Simulation summary

C (carbon) (Fd-3m), vacancy neighboring B on a lattice site, spin magnetic moments of 0 and 1 μB in charge states +1 and 0, respectively by HISS (remark: such values missed their lab check) -> E_rel (q = +1, from the q = 0 geometry) 0.11 eV, Huang-Rhys parameter for charge state +1, from the relaxed geometry of charge state 0 1.2, effective vibrational quantum ħΩ at charge +1 along the generalized coordinate Q between charge states +1 and 0 93 meV, E_rel (q = 0, from the q = +1 geometry) 0.11 eV, Huang-Rhys parameter for charge state 0, from the relaxed geometry of charge state +1 1.2, effective vibrational quantum ħΩ at charge 0 along the generalized coordinate Q between charge states +1 and 0 96 meV